Formula; Symmetry; Functional; Remark; Heat of formation [eV per atom]
monoclinic La2SiO5; -; HSE06; -; -3.5
HfTi2C2; #166; PBEsol; -; -0.8
Co2N; #162; r2SCAN; -; 0.2
Ti8MnWCo2; #12; r2SCAN; -; -0.1
CaO3; Aea2; BEEF-vdW; doubtful: it includes the strain energy of another functional's geometry; -1.5
C40 TaGe2; -; PBEsol; -; -0.3
Fe2Cu4AlIn7; #5; PET-OMat-S (machine-learned potential); -; 0.1
NdCuGa3; #107; PBEsol; -; -0.5
Mn3Al9Si; #194; r2SCAN; -; -0.2
In2Pd4SnSbBi2; Cm; HSE06; -; -0.5
NaCaNi4In4; P-1; r2SCAN; -; -0.2
CaCu2Zn2; #139; r2SCAN; -; -0.2